Simulation summary

Formula  Symmetry  Case  Method  Average outward movement of the atoms coordinating the defect site [angstrom]  Maximum displacement of a host atom from its unrelaxed position [angstrom]
Ca3Pd2In3Ge  P31m  neutral In vacancy, 27-atom cell  r²SCAN  0.009  0.306
MgNbRuIr  F-43m  neutral Ru vacancy, 32-atom cell  r²SCAN  -0.061  0.094
CsK2RhO2  I4/mmm  neutral K-on-Cs antisite, 30-atom cell  r²SCAN  -0.008  0.034
ordered Mg₀.₈Zn₀.₂Cu  P4/mmm, No. 123  neutral Mg_Zn center, 40 atoms per supercell  r²SCAN  0.102  0.103
IrPt₂S₆  C2/m, No. 12  neutral v_Pt center, 27 atoms per supercell  r2SCAN+D3(BJ)  -0.353  2.046
BaSrZnAs₂  Cmc2₁, No. 36  neutral v_As center (6-fold site), 30 atoms per supercell  r²SCAN  -0.065  0.230
AuCu₅Ga₂  I4/mmm, No. 139  neutral Cu_Ga center, 32 atoms per supercell  r²SCAN  -0.015  0.038
Mo2SSe3  Pmm2  neutral Se vacancy (site 3 of 3), 48-atom cell  r2SCAN+rVV10  -0.046  0.103
La5Pb3Sb  P63/mcm  neutral La vacancy (7-fold site), 36-atom cell  r²SCAN  0.030  0.564
H2Ti6O13  C2/m  neutral Ti vacancy (site 2 of 3), 42-atom cell  r²SCAN  0.298  0.610
InAl₃P₃As  C2, No. 5  neutral v_Al center (next to 1 As and 3 P), 48 atoms per supercell  r²SCAN  -0.486  1.952
Cu₄In₃AlO₈  P3̄m1, No. 164  neutral v_In center (site 2 of 2), 48 atoms per supercell  r²SCAN  0.235  0.237